First-principles data

crystal & case & theory & remark & energy with respect to surface-adsorbed B [eV] \\
\hline
interstitial B in the subsurface of Al-terminated NiAl(100) & B areal density 1.5 nm⁻², energetically preferred site between 2.15 and 4.3 Å deep & RPBE on rescaled rev-vdW-DF2 geometries & the same calculation in rev-vdW-DF2 missed its lab check on pure metals; run without spin, though it may be magnetic & 2.44 \\